Calculated properties

- Ga$_{2}$GeO$_{5}$ [Cmcm], Va$_{\mathrm{Ga}}$ defect: r2SCAN with HSE06 band edges (3+/0) transition level above the valence band 1.53 eV, (3+/0) transition level below the conduction band 3.02 eV, (2-/3-) triple acceptor level above the valence band 2.77 eV, (2-/3-) triple acceptor level below the conduction band 1.78 eV
- perovskite BaZrS3 [Pnma], (100) surface, ending in 2 S over Ba: r2SCAN+rVV10 specific surface energy 0.75 J/m2